Simulation summary

With the study of adsorption in HSE06 (starting from r²SCAN's structures), we obtain for the (0001) surface of LiTi2Ta2N5 (R-3m) an E_ads(Cl) from HSE06 of -0.67 eV. Calculations on the rhombohedral Ni3CoTe8(01-12) surface (R-3m, no. 166) with the study of adsorption in HSE06 (starting from r²SCAN's structures) yield an E_ads(Cl) from HSE06 of -0.19 eV. With the study of adsorption in HSE06 (starting from r²SCAN's structures), we obtain for the (001) surface of TiGeTe (P4/nmm) an E_ads(Cl) from HSE06 of 0.66 eV. Calculations on the hexagonal Mg2Zn(0001) surface (P63/mmc, no. 194) with the study of adsorption in HSE06 (starting from r²SCAN's structures) yield an E_ads(Cl) from HSE06 of -1.68 eV, an E_ads of OH (HSE06) of -1.50 eV and an atomic chlorine adsorption energy minus OH adsorption energy with the HSE06 hybrid functional of -0.17 eV. Calculations on the (001) surface of Mg12Zn7Al2 (Cmmm) with the study of adsorption in HSE06 (starting from r²SCAN's structures) (remark: on one of two sides that nearly tie) yield an E_ads(Cl) from HSE06 of -1.63 eV and an atomic chlorine adsorption energy minus OH adsorption energy with the HSE06 hybrid functional of -0.37 eV.